{"compound": "hexagonal NiP", "space_group": "P6_3/mmc", "method": "PBE", "density [g/cm³]": 5.91, "energy above competing phases [meV/atom]": 68, "cohesive energy [eV/atom]": 4.52, "states at Fermi level [per eV per atom]": 0.42}